When Na2MgIrO4 [P2/m] is calculated with r2SCAN, the field gradient Vzz (Ir) is 14.3 ×10²¹ V/m² and the field gradient's asymmetry (Ir) is 0.81.
When Fr3Os2O8 [R-3m] is calculated with r2SCAN, the field gradient Vzz (Os) is 10.5 ×10²¹ V/m², the field gradient's asymmetry (Os) is 0.07, the quadrupole coupling size (Os) is 218 MHz and the highest NQR line (Os) is 109 MHz.
We ran r2SCAN on Sr5In3 [P63/mcm] and found that its field gradient Vzz (In) is -18.6 ×10²¹ V/m², its field gradient's asymmetry (In) is 0.46, its quadrupole coupling size (In) is 348 MHz and its highest NQR line (In) is 56.9 MHz.
We ran r2SCAN on Sr2IrGe [Amm2] and found that its field gradient Vzz (Ir) is -16.7 ×10²¹ V/m², its field gradient's asymmetry (Ir) is 0.31, its quadrupole coupling size (Ir) is 330 MHz and its highest NQR line (Ir) is 168 MHz.
When Mg3Pt2Si2 [Pbcm, no. 57] is calculated with r2SCAN, the field gradient Vzz (Pt) is 21.1 ×10²¹ V/m² and the field gradient's asymmetry (Pt) is 0.34.
We ran r2SCAN on CuAuS4 [P2/c, no. 13] and found that its field gradient Vzz (Au) is 26.5 ×10²¹ V/m² and its field gradient's asymmetry (Au) is 0.40.
We ran r2SCAN on VRuRhIr [Pmmm] and found that its field gradient Vzz (Ru) is 1.25 ×10²¹ V/m².
When Ca2Rh3PtSi4 [P-4m2, no. 115] is calculated with r2SCAN, the field gradient Vzz (Pt) is 9.25 ×10²¹ V/m² and the field gradient's asymmetry (Pt) is 0.00.